* Ba3PbN (Pm-3m): r²SCAN+rVV10 (remark: the magnetic order is undecided) net moment 0.17 μB per atom
* ReAlSi (Cmcm): DFT (r2SCAN) density 9.93 g/cm³, energy above competing phases 50 meV/atom, cohesive energy 5.74 eV/atom